Formula & Symmetry & Case & Functional & Result \\
\hline
rhombohedral Al$_{8}$LaCa$_{3}$ & #160 & neutral vacancy on the aluminum sublattice (site 4 of 4), 48-atom cell & HSE12s & density of states within about 0.4 eV of the Fermi level 0.434 states/eV per atom \\
hexagonal ZnCuAgY$_{3}$Mg$_{3}$ & #174 & - & r2SCAN+D3(BJ)-ATM & density of states within about 0.4 eV of the Fermi level 0.779 states/eV per atom \\
tetragonal Ir$_{2}$Nb$_{2}$Ca & #139 & palladium-for-iridium substitution, 1 in 10 & hybrid DFT (HSE06) & density of states within about 0.4 eV of the Fermi level 0.427 states/eV per atom \\
tetragonal Ga$_{4}$ZnMg$_{5}$ & #123 & neutral vacancy on the zinc sublattice, 40-atom cell & HSEsol & density of states within about 0.4 eV of the Fermi level 0.317 states/eV per atom \\
tetragonal Ga$_{9}$ScY$_{2}$ & #123 & lutetium-for-yttrium substitution, 1 in 4 & DFT (r2SCAN) & density of states within about 0.4 eV of the Fermi level 0.356 states/eV per atom \\
triclinic Cu$_{8}$BaP$_{4}$ & #2 & gold-for-copper substitution (11-fold site), 1 in 16 & DFT (r2SCAN) & density of states within about 0.4 eV of the Fermi level 0.312 states/eV per atom \\
MoPt7 & I4/mmm & neutral Pt vacancy (next to 12 Pt), 40-atom cell & OFR2 & density of states within about 0.4 eV of the Fermi level 1.151 states/eV per atom \\
orthorhombic CSn$_{2}$Pb & #31 & - & rSCAN & density of states within about 0.4 eV of the Fermi level 0.383 states/eV per atom \\
Ba2GaAl4Si3 & P-4m2 & neutral Ba vacancy, 30-atom cell & DFT (r2SCAN) & density of states within about 0.4 eV of the Fermi level 0.271 states/eV per atom \\
hexagonal Ir$_{3}$Cr & #194 & - & SCAN+rVV10 & density of states within about 0.4 eV of the Fermi level 0.617 states/eV per atom; spin polarisation near the Fermi level 44.28 %; largest spin moment on one atom 1.492 μB \\
rhombohedral MoBaO$_{3}$ & #166 & - & DFT (PBEsol) & density of states within about 0.4 eV of the Fermi level 0.413 states/eV per atom; spin polarisation near the Fermi level 29.63 %; largest spin moment on one atom 0.521 μB \\
tetragonal iron disilicide & #123 & zirconium-for-iron substitution, 1 in 8 & BEEF-vdW & density of states within about 0.4 eV of the Fermi level 0.491 states/eV per atom; spin polarisation near the Fermi level 10.99 %; net spin moment of the cell 3.998 μB; largest spin moment on one atom 0.693 μB \\
Zr10NiSnSb4 & C2 & neutral Ni-on-Zr antisite (6-fold site), 32-atom cell & hybrid DFT (HSE06) & density of states within about 0.4 eV of the Fermi level 0.654 states/eV per atom \\
monoclinic CuY$_{2}$Se & #11 & neutral vacancy on the yttrium sublattice (7-fold site), 32-atom cell & DFT (r2SCAN) & density of states within about 0.4 eV of the Fermi level 0.623 states/eV per atom \\
tetragonal NiFe$_{3}$ & #139 & - & SOGGA & density of states within about 0.4 eV of the Fermi level 1.310 states/eV per atom; spin polarisation near the Fermi level -12.09 %; largest spin moment on one atom 2.450 μB \\
TiCr2 & Fd-3m & Na substituting for Ti, 1 in 8 & DFT (r2SCAN) & density of states within about 0.4 eV of the Fermi level 0.880 states/eV per atom \\
Sn2Si5 & P1 & - & MGGAC & density of states within about 0.4 eV of the Fermi level 0.041 states/eV per atom \\
orthorhombic Zr$_{5}$Ge$_{2}$Sb & #69 & - & r2SCAN+SOC & density of states within about 0.4 eV of the Fermi level 0.831 states/eV per atom \\
AgCuAl4 & P3m1 & - & DFT (LDA) & density of states within about 0.4 eV of the Fermi level 0.320 states/eV per atom \\
monoclinic Nb$_{2}$TaV$_{2}$C$_{5}$ & #12 & - & DFT (r2SCAN) & density of states within about 0.4 eV of the Fermi level 0.377 states/eV per atom \\
HfZrTa2Sn2 & Fmm2 & - & DFT (r2SCAN) & density of states within about 0.4 eV of the Fermi level 0.500 states/eV per atom; shear modulus (Hill average) 47.25 GPa; Young's modulus (Hill average) 127.4 GPa; Poisson's ratio (Hill average) 0.348; longitudinal speed of sound in a polycrystal 4.206 km/s; transverse speed of sound in a polycrystal 2.030 km/s \\
monoclinic Al$_{8}$CaSr$_{3}$ & #8 & neutral vacancy on the strontium sublattice (next to 12 Al, 3 Ca and 1 Sr), 36-atom cell & hybrid DFT (HSE06) & density of states within about 0.4 eV of the Fermi level 0.427 states/eV per atom \\
trigonal SnAl$_{2}$Sr$_{3}$O$_{9}$ & #164 & - & rev-vdW-DF2 & density of states within about 0.4 eV of the Fermi level 0.569 states/eV per atom \\
Sr4Zn3Si & Pmm2 & Ga substituting for Zn (site 1 of 3), 1 in 12 & hybrid DFT (HSE06) & density of states within about 0.4 eV of the Fermi level 0.565 states/eV per atom \\